Computed values

Ni3Al4 intermetallic (space group C2/m, No. 12), (001) surface plane, 9.0 Å thick film | vdW-DF2 | WF: 4.3 eV
CsCl-type MgAu, (110) surface plane, 18.4 Å thick film | PBE+D3(BJ) | WF: 4.1 eV
Janus SnSSe (space group P3m1) | PBE+D3(BJ) | unit-cell parameter a: 3.754 Å | lattice constant c: 5.911 Å | mass density: 5.290 g/cc | ⟨d_NN⟩: 2.643 Å | avg. interlayer spacing: 5.911 Å
Ir2Pd intermetallic (space group I4/mmm, No. 139), (100) surface plane, 4.1 Å thick film | PET-OMAD-S (machine-learned potential) | surface energy γ: 2.7 J/m²